Calculated properties

According to HSE06-D3(BJ)//r2SCAN+rVV10 with a CCSD(T) cluster correction, the etch step (*O)2SiF2 + ClF3(g) → (*O)SiF3 + *OClF2 (ClF3 breaking the Si-O back bond; once the site has reacted with 1 HF) on F-terminated α-cristobalite SiO2(101) (4.9 F nm⁻²) (cell area 1.63 nm²) (remark: not checked against measurements) has an adsorption energy before reaction (negative if bound) of -0.28 eV. At the rev-vdW-DF2//r2SCAN+rVV10 level, the reaction Ge2H6(g) → Ge2H5* + H* (dissociative adsorption) at the two atoms of one dimer (bare Si and bare Si) on otherwise H-terminated Si(001)-(2×1) (2.36 nm² supercell) (remark: not checked against measurements) shows an adsorption energy before reaction (negative if bound) of -0.47 eV and a reaction energy (from the separated reactants to the product) of -2.46 eV.